Simulation summary

[DFT (PBEsol)] MgTi3N (Pm-3m): density of states within about 0.2 eV of the Fermi level = 0.605 states/eV per atom, shear modulus (Hill average) = 89.09 GPa, Young's modulus (Hill average) = 223.2 GPa, elastic constant C11 = 269.9 GPa, elastic constant C12 = 90.53 GPa, elastic constant C44 = 88.69 GPa
[BLYP+SOC] MgTi2Rh3 (P4/mmm): density of states within about 0.2 eV of the Fermi level = 0.796 states/eV per atom